Simulation summary

Crystal	Symmetry	Functional	Remark	top zone-centre optical mode [cm-1]
CuCo₆	C2/m, No. 12	MACE-MPA-0 (machine-learned potential)	without LO-TO splitting	253
Zr₂Sc₂O₇	C2/m, No. 12	SevenNet-0 (machine-learned potential)	without LO-TO splitting	844
Sn₂Pd₄YMg	R3̄m, No. 166	PBEsol	without LO-TO splitting	276
Ga₂Pd₇Sc	I4/mmm, No. 139	PBEsol	without LO-TO splitting	253
CuAgBa₂	R3m, No. 160	PBEsol	without LO-TO splitting	152
Nb₂Li₂Se₃S	P3m1, No. 156	MACE-MPA-0 (machine-learned potential)	without LO-TO splitting	319
ZnScMg₂	P4mm, No. 99	PBEsol	without LO-TO splitting	239
Sn₄AuPt	P4/mmm, No. 123	PBEsol	without LO-TO splitting	159
Mo2CSi	P-6m2	PBEsol	without LO-TO splitting	608
Nb₂TiCN₂	I4/mmm, No. 139	PBEsol	without LO-TO splitting	726
ZnTi₈Sb₂	C2/m, No. 12	PBEsol	without LO-TO splitting	289
Ni₃ZrGe₂	P6₃/mmc, No. 194	MACE-MPA-0 (machine-learned potential)	without LO-TO splitting	266